Calculated properties

Q: What does r2SCAN+rVV10 give for the etch step H(g) → H (on the site's own C), with the surface's Si-C (the named bond) parted, which frees CH4 (the first reaction of H• near the C-Si back bond of (*Si)CH3; once the site has reacted with 2 H2) on H/4H-SiC(000-1) at a coverage of one H on every surface C site (cell area 0.98 nm²) (remark: on the hexagonally stacked one of this polytype's two terraces)?
A: The final-state length of the newly formed C–H bond is 1.09 Å.